Simulation summary

Task: estimate the rev-vdW-DF2 result for a (101)-oriented tetragonal indium monotelluride surface [#140] (8.3 Å thick).
Answer: conduction band minimum below the vacuum level 4.07 eV

Task: estimate the PW91 result for the (110) surface of Mn2GaAl [Pmmm] (8.7 Å film).
Answer: DOS at the Fermi level 0.739 states/eV per atom and highest spin moment of any atom 3.116 μ_B